First-principles data

Task: estimate the r²SCAN+D4 result for YPtAs [P63/mmc].
Answer: ΔHf -1.39 eV atom⁻¹

Task: estimate the Boltzmann equation in PET-MAD, on a structure that the potential relaxed and DFT didn't result for La2GeI2 [P-3m1, trigonal] (temperature: 300).
Answer: average lattice thermal conductivity at 300 K from the Boltzmann transport equation with a machine-learned potential 3.04 W/(m K), κph at 300 K along the most thermally conductive direction, from the BTE using a machine learning potential (MLP) 4.45 W/(m K), Boltzmann-transport lattice thermal conductivity κl along the poorest-conducting direction at 300 K from a machine-learned force field 0.22 W/(m K), ratio of maximum to minimum directional lattice thermal conductivity at 300 K from the Boltzmann transport equation with a machine learning interatomic potential 19.90, directionally averaged lattice thermal conductivity κL of the isotopically pure crystal at 300 K from the phonon BTE with an ML potential 3.05 W/(m K) and average phonon linewidth-to-frequency ratio at 300 K from the Boltzmann transport equation with a machine-learned interatomic potential 1.3 %